When a dilute Sb impurity in orthorhombic LuPt2Si [#62] is calculated with DFT-r2SCAN (remark: it replaces Si; with a chemical potential of -1.17 eV for the replaced atom), the solution energy relative to the elemental solute is 0.42 eV.
We ran r2SCAN with HSE06 band edges on Li_i in diamond-cubic Ge [#227] and found that its charge-state transition level (1+/0) referenced to the VBM is 0.76 eV and its charge-state transition level (1+/0) under the CBM is 0.00 eV. Experiment gives Ge (Fd-3m) a defect level below the conduction band of 0.0093 eV (for Li, donor, interstitial, dilute limit).
We ran DD-RSH-CAM on H_i in monoclinic Zr3O3N2 [#8] and found that its charge-state transition level (1+/1-) referenced to the VBM is 3.44 eV and its charge-state transition level (1+/1-) under the CBM is 1.15 eV.
When the (10-10) surface of γ-In2Se3 (top layer Se, then half a plane of Se, 2 In, half a plane of Se and Se) is calculated with r2SCAN+rVV10, the position of filled surface states above the valence band edge is 0.25 eV, the surface LUMO depth below the bulk conduction band minimum is 0.12 eV and the directionally averaged tensile surface stress is 0.2 N/m.